Calculated properties

- Cu5Zn5Ga2 (R-3m, No. 166): DFT-r2SCAN wavelength (dip in reflectance) 570 nm, reflectance (dip in reflectance) 59 %
- Ca5Te3O14 (Cmce, No. 64): DFT-r2SCAN computed band gap 2.61 eV